Simulation summary

cubic perovskite BaNbO3 [Pm-3m], double counting: following, kelvin: 600, wavelength: 633 by r2SCAN+DMFT at 600 K with no U on the anions -> paramagnet's gap in DMFT's optics 0.0 eV, daylight transmittance of a metal's 10 nm film by DMFT 91 %